- (110)-oriented KGaTe2 surface (space group I-42d, no. 122): r²SCAN+rVV10 (remark: about 0.5 eV more on a face of like energy) electron affinity χ from a semilocal functional 2.97 eV, ionization potential (semilocal DFT) 4.73 eV
- (0001)-oriented In6IrO12 surface (space group R-3, no. 148): r²SCAN+rVV10 electron affinity χ from a semilocal functional 5.78 eV, ionization potential (semilocal DFT) 6.62 eV
- (110)-oriented Ho3CoO6 surface (space group Cmc2_1, no. 36): r²SCAN+rVV10 (remark: 4f levels left out) electron affinity χ from a semilocal functional 3.79 eV, ionization potential (semilocal DFT) 4.75 eV
- (110)-oriented Cd3BeTe4 surface (space group P-43m, no. 215): r²SCAN+rVV10 electron affinity χ from a semilocal functional 3.64 eV, ionization potential (semilocal DFT) 5.51 eV
- (0001)-oriented Hg3(BO3)2 surface (space group R-3c, no. 167): r²SCAN+rVV10 electron affinity χ from a semilocal functional 3.83 eV, ionization potential (semilocal DFT) 6.76 eV
- (010)-oriented SrTiSi2O7 surface (space group Cmcm, no. 63): r²SCAN+rVV10 electron affinity χ from a semilocal functional 1.79 eV, ionization potential (semilocal DFT) 6.04 eV
- (100)-oriented Dy2OS2 surface (space group Pnma, no. 62): DFT (r2SCAN) (remark: 4f levels left out) electron affinity χ from a semilocal functional 2.90 eV, ionization potential (semilocal DFT) 5.47 eV
- (110)-oriented In2SnTe surface (space group I-42d, no. 122): r²SCAN+rVV10 electron affinity χ from a semilocal functional 4.33 eV, ionization potential (semilocal DFT) 4.63 eV
- (11-20)-oriented La2CoGaO6 surface (space group R-3, no. 148): r²SCAN+rVV10 electron affinity χ from a semilocal functional 4.22 eV, ionization potential (semilocal DFT) 5.74 eV
- LiMnO(AsO4) (space group P-1, no. 2), (110) face: r²SCAN+U+rVV10 (remark: about 0.6 eV more on a face of like energy) electron affinity χ from a semilocal functional 5.99 eV, ionization potential (semilocal DFT) 7.62 eV
- (110)-oriented Cs2HoF5 surface (space group Pnma, no. 62): r²SCAN+rVV10 (remark: about 1.2 eV less on a face of like energy; 4f levels left out) electron affinity χ from a semilocal functional 0.44 eV, ionization potential (semilocal DFT) 7.82 eV
- (110)-oriented ZnGa2SiP4 surface (space group I-42m, no. 121): r²SCAN+rVV10 electron affinity χ from a semilocal functional 3.94 eV, ionization potential (semilocal DFT) 5.62 eV
- (100)-oriented Ba3ZrO5 surface (space group I4/mcm, no. 140): r²SCAN+rVV10 (remark: about 1.8 eV more on a face of like energy; the crystal distorts in a learned potential) electron affinity χ from a semilocal functional -0.98 eV, ionization potential (semilocal DFT) 2.09 eV
- (101)-oriented BiCdS2Cl surface (space group Pnma, no. 62): r²SCAN+rVV10 electron affinity χ from a semilocal functional 4.18 eV, ionization potential (semilocal DFT) 6.52 eV
- (110)-oriented Be2GeSiN4 surface (space group I-4, no. 82): DFT (r2SCAN) electron affinity χ from a semilocal functional 2.77 eV, ionization potential (semilocal DFT) 6.83 eV
- (110)-oriented cubic LaAlO3 surface (space group Pm-3m, no. 221): DFT (r2SCAN) (remark: about 1.4 eV less on a face of like energy; the crystal distorts in a learned potential) electron affinity χ from a semilocal functional 2.67 eV, ionization potential (semilocal DFT) 6.69 eV